Calculated properties

[CCSD(T) with measured sublimation enthalpies] the reaction RhCp(CO)2(g) + 5 O2(g) → Rh(s) + 5 CO2(g) + 2 CO(g) + 5/2 H2(g): ΔH(298 K) of reaction = -21.15 eV
[r2SCAN+rVV10] clean Mo(110), MoCl5 adsorbed on a full inhibitor layer of aniline (bound by aniline → C6H6N* + ½ H2; 2.6 per nm²), less one molecule per cell,, supercell area of 1.54 nm²: shortest Cl–Mo distance between the molecule and the surface (Cl in the molecule, Mo in the surface) = 2.48 Å, min. d(Mo···Mo) between adsorbate and surface = 2.53 Å, h(Mo) of the precursor above the uppermost heavy atom of the unperturbed layer = -0.2 Å, net Bader charge of the adsorbed molecule = -2.05 e
[HSE06 ΔSCF on r2SCAN geometries] β-Ga2O3 (No. 12), (O_i + H_i) complex, charge +1, on the O site with 3 Ga at 1.84 to 1.94 Å, atom: O with 1 H at 1.02 Å, 3 Ga at 1.95 to 2.11 Å and 1 O at 2.39 Å, 1.0 Å from the defect (remark: such values missed their lab check): O 1s core-level shift relative to the same site in the perfect crystal = 2.08 eV, O 1s BE shift referenced to the mean over O sites in the pristine host = 1.85 eV
[rev-vdW-DF2//r2SCAN+rVV10] Cu(100) surface carrying 3.9 adsorbed oxygen atoms per nm², with no termination before adsorption, removal of one surface atom as CuO(g), cell area 1.01 nm² (remark: not checked against measurements; an upper bound): lowest removal energy found among the sites, with any ligands supplied by the surface = 5.78 eV
[DFT-LDA] tetragonal (P42/nmc) HfO2 with In on 6.25% of the cation sites and compensating vacancies on 1.56% of the O sites, clamped to the polar phase's (111) plane at +2% biaxial strain, in its own lowest orientation, one quasi-random Hf30In2O63 cell (remark: not checked against measurements; the tetragonal cell is distorted, and is tetragonal only on average): theoretical energy band gap (counting any defect levels) = 3.73 eV
[r2SCAN ΔSCF on r2SCAN+rVV10 geometries] α-cristobalite SiO2(101) slab with 4.9 Si-bound CH3 per nm² of surface, Cl atom (bonded to Si of the surface) of reacted Cl2 (split into CH3Cl (with CH3 from the slab, with no bond to the surface) and Cl (on Si)), θ = 0.61 nm⁻² (remark: its lab check passed, but had no case like this; other products may be lower): Cl 2p3/2 core ionization energy (relative to the vacuum level of the surface with no adsorbate, calibrated using one experimental peak) = 204.92 eV
[transition-state theory on rev-vdW-DF2//r2SCAN+rVV10 (no better than guessing on published processes)] bare Mo(110) versus amorphous Si3N4 with surface densities of 4.3 nm⁻² NH2 and 4.3 nm⁻² NH, initial uptake of MoCl5 after the inhibitor hexafluoroacetylacetone (enol) (100 Pa; a layer with a one-molecule gap in each cell wherever it stays), at 10 Pa precursor (remark: this method missed its lab check on sticking probabilities; first steps on ideal surfaces, not a film's selectivity; one patch of a glass that a learned potential made; the slab has a lower form; this approach missed its lab check on selectivity; uptake on Mo(110) may be too high; uptake on Si3N4 is rough): log10 of the uptake selectivity for Mo(110) over Si3N4 (ratio of rates) at 250 °C = 4.8, log10 of the uptake selectivity for Mo(110) over Si3N4 (ratio of rates) at 400 °C = 4.8, log10 of the uptake selectivity for Mo(110) over Si3N4 (ratio of rates) at 550 °C = 4.8
[LAK + Boltzmann transport with a constant mean free path] cesium oxide (Cs7O) (No. 187), r²SCAN geometry (remark: not checked against measurements): three-axis average of the transverse orbital MR at a field-mean free path product of 100 T nm = 13 %, three-axis average of the transverse orbital MR at a field-mean free path product of 1000 T nm = 200 %, orbital magnetoresistance with field parallel to current (average of three axes, B times mean free path = 100 T nm) = 6.6 %, orbital magnetoresistance with field parallel to current (average of three axes, B times mean free path = 1000 T nm) = 53 %
[DD-r2SCAN + one-dimensional multiphonon theory with HSE06 coupling] wurtzite ZnO (P63mc), Ag on Zn's site, net spin 1 μB at charge 0 and 0 μB at charge -1 (remark: depends on where the coupling is taken; such values missed their lab check badly, and real capture can be far faster): electron capture cross section by direct multiphonon emission at 300 K for the defect in charge state 0 = 6.6e-19 cm²
[r2SCAN+rVV10] rearranged bare monoclinic HfO2(001) after adsorption of 8.5 HCl/nm², cell area 1.05 nm² (remark: a rebuilt layer, which a real surface needn't reach): mean Bader charge of added H bonded to 1 O = 0.64 e, average H–O distance for added H with 1 bonded O neighbours = 0.975 Å
[scalar-relativistic r2SCAN] an isolated pair of neutral Li and Zr atoms, lowest electronic state found, relative to the separate atoms (remark: not checked against measurements): pair potential V(r) at r = 0.1 Å = 8293.1 eV, pair potential V(r) at r = 0.125 Å = 5736.3 eV, pair potential V(r) at r = 0.15 Å = 4150.1 eV, pair potential V(r) at r = 0.2 Å = 2406.6 eV, pair potential V(r) at r = 0.25 Å = 1553.8 eV, pair potential V(r) at r = 0.3 Å = 1076.0 eV
[ωB97M-V/C-PCM//B3LYP-D4] reaction HF + SiH(OH)(SiH3)2 → SiF(OH)(SiH3)2 + H2 in aqueous solution, un-ionized molecules at 1 M in pure water, without explicit solvation (remark: checked against only a few measurements): free-energy change ΔG from reactants to products at 25 °C = -111.8 kJ mol⁻¹
[PBE0-D3(BJ)//ωB97X-D3(BJ)] the gas-phase dissociative electron attachment e⁻ + BOF2 → BF2 + O⁻ (remark: not checked against measurements): thermochemical threshold Eth(0 K) = 4.27 eV
[ωB97M-V//r2SCAN+rVV10 with a CCSD(T) cluster correction] otherwise H-covered Si (001)-2×1 surface with +1.5% in-plane lattice strain, reaction Cl* + H* → HCl(g) (recombinative desorption) with one atom from each of two neighbouring top atoms that aren't dimerised (SiH-Cl and SiH-H), surface supercell of 2.44 nm² (remark: not checked against measurements): reaction energy to the separated products = 0.98 eV, reaction energy with products still adsorbed = 0.83 eV, energy needed to release the adsorbed product into the gas phase = 0.15 eV
[transition-state theory on ωB97M-V//PBE0-D3(BJ)] gas-phase reaction Al(OEt)3 + NH3 → Al(NH2)(OEt)2 + EtOH (remark: not checked against measurements; the saddle lies below the separated products; the reactants first form a complex; the barrier from the reactants' complex may be much higher): common logarithm of the pseudo-unimolecular rate constant in s⁻¹ at 200 °C with the co-reactant at 100 Pa = 4.0, common logarithm of the pseudo-unimolecular rate constant in s⁻¹ at 300 °C with the co-reactant at 100 Pa = 4.8, common logarithm of the pseudo-unimolecular rate constant in s⁻¹ at 400 °C with the co-reactant at 100 Pa = 4.5
[r2SCAN+rVV10] pseudomorphic Ta on Hf(0001), 3 monolayers (remark: the slab's magnetism may be an artefact): work function (WF) = 4.50 eV, nearest-neighbour distance between first-layer atoms and substrate Hf atoms = 2.97 Å, magnitude of the Hirshfeld spin population N↑ − N↓ per atom in the top layer = 0.66 Bohr magnetons, top-layer εd relative to EF = 1.21 eV